At the HSE06 hybrid DFT level, GaAl2P3 [P3m1, trigonal] (at 1 GPa) shows a calculated lowest direct bandgap of 3.107 eV.
At the SevenNet-l3i5 (machine-learned potential) level, Mg2Pt3Si [R-3m, rhombohedral] shows an E_f of -0.9 eV atom⁻¹.
According to r2SCAN meta-GGA, Lu2IrNi3 [R-3m, rhombohedral] has an E_f of -0.6 eV atom⁻¹.
At the r2SCAN meta-GGA level, BeCdSnSiP4 [I-4, tetragonal] shows an E_f of -0.2 eV atom⁻¹.
At the HSE12 level, ZrVW2 [P4/mmm, tetragonal] shows a lowest zone-center optical phonon frequency (negative if imaginary) of 66.29 1/cm.
At the GGA-PBEsol level, YCoAl5 [P4/mmm, tetragonal] (+2% uniaxial strain along [100]) shows a calculated energy gap of 0.0 eV.
According to DFT-LDA, LiIrS2 [R-3m, rhombohedral] has an average volume per atom of 15 Å³/atom.
According to HISS+SOC, RuPtAgAl3 [Amm2] has a calculated energy gap of 0.0 eV.
According to r2SCAN+rVV10, ordered Sn0.5Ge0.5S0.5Te0.5 [Pmn21, orthorhombic] has a theoretical density of 5.454 g/cc, a mean distance to the closest neighbouring atom of 2.670 Å, an a of 4.017 Å, a b lattice parameter of 11.60 Å, a c of 4.589 Å and an average distance d_avg from Te to the 3 nearest atoms of 2.744 Å.
According to r2SCAN meta-GGA, SrY2P [R-3m, rhombohedral] has an E_f of -0.8 eV atom⁻¹.
At the r2SCAN meta-GGA level, Cs2NaIrO6 [Fm-3m, cubic] (remark: doubtful) shows a harmonic average of the effective mass of holes over crystal directions of 4.870 m_e.
At the GGA-PBEsol level, Sc3Zr [P4/mmm, tetragonal] shows an average volume per atom of 23 Å³/atom.
At the HSE06+BSE level, Mg2BN2Br [C2/c, monoclinic] shows a refractive index n at 589 nm with electron-hole interaction of 2.083.
According to r2SCAN meta-GGA, CdAlSbSe [R3m, rhombohedral] (remark: doubtful) has an average high-frequency dielectric constant of 8.200 and a directionally averaged long-wavelength refractive index of 2.864.
At the GGA-PBEsol level, Pt3Cd [Pm-3m] (+1.6% biaxial strain in the (001) plane) shows a lowest zone-center optical phonon frequency (negative if imaginary) of 102.9 1/cm.
According to optB88-vdW, SrLuZn2Si2 [P-3m1] has a near-Fermi-level density of states (DOS, window half-width ≈ 0.2 eV) of 0.490 states/eV per atom.